Simulation summary

Calculations on Fe2CoPt in Pmmm with DFT (PBEsol) yield a total magnetic moment per atom of 1.81 μB/atom.
With r²SCAN+D3(BJ), we obtain for cubic Ba<sub>2</sub>OsGaO<sub>6</sub> in Fm-3m, cubic (in the Sr<sub>2</sub>OsGaO<sub>6</sub> lattice) a total magnetic moment per atom of 0.30 μB/atom.
Calculations on tetragonal Pb2HfRuO6 in P4/mmm (at 3 GPa) with HSE06 hybrid DFT (remark: doubtful: the cells may be in different spin or electronic states, so their differences needn't come from the stated change) yield a total magnetic moment per atom of 0.21 μB/atom.
With DFT-LDA, we obtain for rhombohedral PdNi in R-3m, rhombohedral a total magnetic moment per atom of 0.52 μB/atom.